First-principles data

r2SCAN predicts that CaAgRhF6 [P42nm] has a strongest infrared line of 481 cm-1, a strongest infrared line's intensity of 542 km/mol, a total infrared intensity of 2273 km/mol and a highest polar longitudinal frequency of 561 cm-1.